First-principles data

| Formula | Space group | Case | Functional | Remark | Electron band mass [mₑ] | experimental value |
|---|---|---|---|---|---|---|
| Pb2SnTiO6 | Fm-3m | - | PBEsol | - | 0.28 | - |
| CuBiBr2I2 | P2/m | at 4.5 GPa | LDA+U | - | 0.33 | - |
| InGaO3 | R32 | +2% biaxial strain in the (0001) plane | LDA | - | 0.16 | - |
| ZnSiN2 (zinc silicon nitride) | P3m1 | - | PBE | - | 0.21 | - |
| SiC (silicon carbide) | P3m1 | +3% biaxial strain in the (10-10) plane | GFN1-xTB (tight binding) | - | 0.64 | unstrained SiC (phase not stated): electron mass = 0.6 m_e (mean value) |
| SnSSe | - | sheet, +1.5% uniaxial strain in its plane, at right angles to a shortest lattice vector | PBE | - | 0.36 | - |
| wurtzite cadmium selenide | P63mc | - | rVV10 | doubtful: the gap is so narrow that the bands may be inverted | 0.03 | electron mass = 0.13 m_e (wurtzite, 300 K) |
| CaCdCl4 | C2/m | - | PBEsol+D3 | - | 0.44 | - |
| GaAlAsSb | Pmm2 | on the lattice of GaAlPSb | PBEsol | doubtful: the gap is so narrow that the bands may be inverted | 0.12 | - |
| α-berlinite (aluminum phosphate) | - | - | PBE | - | 0.51 | - |
| Mg2TiSiO6 | R3 | +1.6% biaxial strain in the (10-10) plane, other dimensions held | LDA | - | 1.96 | - |
| YGaN2 | I41/amd | - | PBEsol | - | 0.41 | - |
| Ge4SSe3 | Pm | at 4 GPa | rev-vdW-DF2 | - | 0.17 | - |
| RhF3 (rhodium trifluoride) | R-3c | - | PBE | doubtful | 7.67 | - |
| Al2SeS | P-6m2 | +4.5% biaxial strain in the (0001) plane | LDA | doubtful | 0.60 | - |
| Mg2GeZnO4 | P4mm | - | AM05 | - | 0.42 | - |
| rock-salt strontium telluride | - | +3% biaxial strain in the (001) plane, other dimensions held | WC | doubtful | 0.36 | - |
| SnSi7C8 | Pm | +3% shear strain between [010] and [100] | PBEsol | - | 0.35 | - |
| hexagonal boron nitride | - | - | rev-vdW-DF2 | - | 0.53 | - |
| Cu2ScGaO4 | P-3m1 | - | PBE | - | 0.46 | - |
| Cd2Zn3S5 | R3m | - | PBE | - | 0.14 | - |
| sulvanite-type copper tantalum selenide | - | +1.6% uniaxial strain along [111] | PBEsol | - | 1.07 | - |
| Ga3AlN4 | P3m1 | - | GLLB-SC | - | 0.24 | - |
| ScAl5N6 | C2/m | -2% uniaxial strain along [010] | mBJ | - | 0.60 | - |
| MoSeTe | P-6m2 | - | PBE+D3(BJ) | doubtful | 0.47 | - |
| Zr2N2O | P1 | - | PBEsol | - | 0.90 | - |
| Sr3MgNb2O9 (strontium magnesium niobate) | P-3m1 | - | WC | - | 0.66 | - |
| alpha-GaAsO4 | P3121 | -1.5% biaxial strain in the (11-20) plane | PBE | - | 0.44 | - |
| Ge4SSeTe2 | Pm | +3.38% shear strain between [100] and [010] | rev-vdW-DF2 | doubtful: the gap is so narrow that the bands may be inverted | 0.33 | - |
| La2Si3O9 | P63/m | - | LDA | - | 1.22 | - |
| Mg2CdSn5O8 | Pm | - | r2SCAN+D3(BJ) | doubtful: the gap is so narrow that the bands may be inverted | 0.47 | - |
| Rb4Si2GeCS2 | Cm | +2.4% uniaxial strain along [100], other dimensions held | GLLB-SC | - | 0.82 | - |